DFT results

compound  symmetry  case  theory  remark  result
(101)-oriented BaYCo$_{4}$P$_{4}$ surface  P4/mmm, #123  3.5 Å film  r2SCAN  doubtful  work function 4.25 eV
Au3Ag2  I4/mmm  (110) surface, 6.1 Å film  PBEsol  -  work function 4.92 eV
ordered YSc$_{1.5}$In$_{0.5}$N$_{3}$  P3m1, #156  oxygen incorporated on the nitrogen sublattice (O$_\text{N}$) (site 2 of 6), 1 in 18  r2SCAN  -  cell length a 3.307 Å; unit-cell edge length c 16.07 Å; average of the 6 shortest interatomic distances from the doping site 2.357 Å; ΔV/V (per-atom volumes) -0.232 %
ScNb2B6  P-31m  neutral B vacancy, 54-atom cell, from the pure elements  PET-MAD-S 1.6 (machine-learned potential)  -  formation energy E$_{f}$ 1.72 eV